Simulation summary

1. Ta3O7F (space group Cmmm): r2SCAN formation energy -3.16 eV per atom
2. KI2 (space group Cmme): r2SCAN formation energy -1.01 eV per atom
3. AlFeMn2 (space group P4mm): r2SCAN formation energy -0.14 eV per atom
4. TaRb2Br6 (space group Fm-3m): r2SCAN+rVV10 formation energy -1.51 eV per atom
5. CrZrB2O6 (space group P-1): r2SCAN+U formation energy -2.83 eV per atom
6. CsPbSb (space group Imm2): r2SCAN+rVV10 formation energy -0.45 eV per atom
7. LiCuTe (space group F-43m): r2SCAN+rVV10 formation energy -0.54 eV per atom
8. BeCa2N2 (space group Ibam): HSEsol formation energy -0.96 eV per atom